## a-InGaZnO4 (cooling rate 270 K/ps), O atom (bonded to 2 Ga and 1 Zn; 2.50 Å from the defect) at interstitial H (charge -1; as a hydroxyl; nearest metals Zn at 2.5 Å, In at 2.5 Å, In at 2.7 Å, Zn at 2.7 Å and Zn at 2.8 Å)
LAK on r2SCAN geometries results
remark: such values missed their lab check; a learned potential made the glass; the structure isn't a minimum in HSE06; it may ionize in a larger cell; metals trap two of the electrons, and in HSE06 such forms are almost never as stable as charge +1; includes a lasting rearrangement of the glass
¹⁷O quadrupole coupling constant (C_Q): 4.82 MHz

## the reaction Zn(C2H5)2(g) + 1/2 [RhCl(CO)2]2(g) → Rh(s) + Zn(C2H5)Cl(g) + 1/2 C2H4(g) + 1/2 C2H6(g) + 2 CO(g)
r2SCAN+rVV10//rev-vdW-DF2 results
remark: this method missed its lab check, putting depositions too far uphill
reaction energy from total electronic energies: 0.77 eV
ΔG_rxn (200 °C, each gas at 1 bar): -1.03 eV
ΔG_rxn (300 °C, each gas at 1 bar): -1.38 eV
ΔG_rxn (400 °C, each gas at 1 bar): -1.72 eV

## bare Ru(0001), surface Ru atom (bonded to 9 Ru, and to C and Co of the adsorbate; 0.1 Å above the adsorbate-free surface's top heavy atom; one of 2 alike) beside intact adsorbed CoCp(CO)2, coverage 0.99 per nm²
r2SCAN on r2SCAN+rVV10 geometries results
remark: at best metastable, as a reacted form is lower
atoms-in-molecules (AIM) charge on Ru in the ground state: 0.05 e
Q_Bader of Ru (final state, incl. core-hole charge): -0.25 e

## Sr2PbGe2 in Cmmm, relaxed using the r2SCAN functional, a the shortest axis and b the longest
LAK + Boltzmann transport with a constant mean free path results
remark: the same calculation in r2SCAN missed its lab check
apparent carrier concentration from the magnitude of the mean Hall coefficient at 295 K: 1.51 ×10²² cm⁻³
Hall mobility μ_H at 295 K per nanometer of mean free path: 1.77 cm²/(V s)